First-principles data

According to r2SCAN meta-GGA, a neutral Pt vacancy in Na2Pt3Sb in R-3m has a net moment change per monovacancy (ΔM_vac) of 0.00 μB. At the r2SCAN meta-GGA level, a neutral Se vacancy (VSe) in Cu1 Ge1 In1 Se4 in I-4, no. 82 shows a net moment change per monovacancy (ΔM_vac) of 0.00 μB. At the r2SCAN meta-GGA level, a neutral Zn vacancy (VZn) in Cu1 Pd3 Zn4 in P4/mmm, no. 123 shows a net moment change per monovacancy (ΔM_vac) of 0.00 μB. According to r2SCAN meta-GGA, a neutral Ti vacancy (VTi) in O6 Sn1 Ti2 in P-31m, no. 162 has a net moment change per monovacancy (ΔM_vac) of 0.00 μB. According to r²SCAN+U, a neutral Ti vacancy in Ti2VO4 in Fdd2 has a net moment change per monovacancy (ΔM_vac) of 2 μB. At the r2SCAN meta-GGA level, a neutral Ca vacancy (VCa) in Bi3 Ca3 Pt2 in Cmcm, no. 63 shows a net moment change per monovacancy (ΔM_vac) of 0.00 μB. According to r2SCAN meta-GGA, a neutral O vacancy in Zn2GeO4 in P4122 has a net moment change per monovacancy (ΔM_vac) of 0.00 μB. According to r2SCAN meta-GGA, a neutral Ba vacancy in BaAg4 in C2/m has a net moment change per monovacancy (ΔM_vac) of 0.00 μB. According to r2SCAN meta-GGA, a neutral C vacancy (VC) in C2 Hf1 Nb2 in Immm, no. 71 has a net moment change per monovacancy (ΔM_vac) of 0.00 μB. At the r2SCAN meta-GGA level, a neutral Zn vacancy in AgZn2Al2 in R-3m shows a net moment change per monovacancy (ΔM_vac) of 0.00 μB. At the r2SCAN meta-GGA level, a neutral Ga vacancy (VGa) in Ga1 Te1 Tm2 in Cmcm, no. 63 (remark: 4f moments left out) shows a net moment change per monovacancy (ΔM_vac) of 0.00 μB. According to r2SCAN meta-GGA, a neutral Si vacancy (Vac_Si) in O8 Si2 V3 in Cmce, no. 64 has a net moment change per monovacancy (ΔM_vac) of 1.97 μB. According to r2SCAN meta-GGA, a neutral Mg vacancy (VMg) in Ag5 Mg2 Sn1 in Pbam, no. 55 has a net moment change per monovacancy (ΔM_vac) of 0.00 μB. According to r2SCAN meta-GGA, a neutral O vacancy (VO) in Na1 Nb2 O4 in Pbcm, no. 57 has a net moment change per monovacancy (ΔM_vac) of -4.45 μB. According to r2SCAN meta-GGA, a neutral O vacancy (VO) in ilmenite NaBiO3 in R-3, no. 148 has a net moment change per monovacancy (ΔM_vac) of 0.00 μB. At the r2SCAN meta-GGA level, a neutral O vacancy (VO) in Al1 Li1 O4 Ti1 in Imma, no. 74 shows a net moment change per monovacancy (ΔM_vac) of 0.00 μB. At the r²SCAN+rVV10 level, a neutral Te vacancy (VTe) in cubic GeTe in Fm-3m, no. 225 shows a net moment change per monovacancy (ΔM_vac) of 0.00 μB. According to r2SCAN meta-GGA, a neutral Al vacancy (VAl) in Al1 Ga1 Se4 Zn1 in I-4, no. 82 has a net moment change per monovacancy (ΔM_vac) of 3 μB. According to r2SCAN meta-GGA, a neutral Ni vacancy (VNi) in L12 CoNi3 in Pm-3m, no. 221 has a net moment change per monovacancy (ΔM_vac) of -0.56 μB. According to r2SCAN meta-GGA, a neutral S vacancy (VS) in Mg4 S5 Zn1 in I-4, no. 82 has a net moment change per monovacancy (ΔM_vac) of 0.00 μB. At the r2SCAN meta-GGA level, a neutral N vacancy (VN) in N5 O1 Zr6 in C2/m, no. 12 shows a net moment change per monovacancy (ΔM_vac) of 0.00 μB. According to r2SCAN meta-GGA, a neutral N vacancy in PbY4N3 in P63/mmc has a net moment change per monovacancy (ΔM_vac) of 0.00 μB. At the r²SCANh level, a neutral N vacancy (VN) in Ga1 Mg2 N4 P1 in Pmn21, no. 31 shows a net moment change per monovacancy (ΔM_vac) of 1 μB. According to r²SCAN+rVV10, a neutral Se vacancy (VSe) in Ag3 Bi1 Se4 in C2/m, no. 12 has a net moment change per monovacancy (ΔM_vac) of 0.00 μB. According to r²SCAN+U, a neutral O vacancy (VO) in Ag1 Mn6 O24 P7 in P21/m, no. 11 has a net moment change per monovacancy (ΔM_vac) of 0.00 μB. At the r2SCAN meta-GGA level, a neutral Ga vacancy (VGa) in CuPt-ordered GaAlAs2 in R3m, no. 160 shows a net moment change per monovacancy (ΔM_vac) of 1.67 μB. According to r2SCAN meta-GGA, a neutral S vacancy (VS) in As1 Co1 S1 in P213, no. 198 has a net moment change per monovacancy (ΔM_vac) of 0.00 μB. At the r2SCAN meta-GGA level, a neutral Mg vacancy (VMg) in Au1 Ca1 Mg2 in Cmcm, no. 63 shows a net moment change per monovacancy (ΔM_vac) of 0.00 μB. At the r²SCAN+rVV10 level, a neutral Se vacancy (VSe) in Bi1 Se3 Tb1 in Pnma, no. 62 (remark: 4f moments left out) shows a net moment change per monovacancy (ΔM_vac) of 0.00 μB. At the r2SCAN meta-GGA level, a neutral Zn vacancy (VZn) in Au1 La1 Zn3 in Cmcm, no. 63 shows a net moment change per monovacancy (ΔM_vac) of 0.00 μB. At the r2SCAN meta-GGA level, a neutral Ge vacancy (VGe) in Ge1 N4 Ti5 in P63/mmc, no. 194 shows a net moment change per monovacancy (ΔM_vac) of 0.00 μB. According to r2SCAN meta-GGA, a neutral N vacancy (VN) in N4 Sc1 Zr4 in I4/m, no. 87 has a net moment change per monovacancy (ΔM_vac) of 0.00 μB.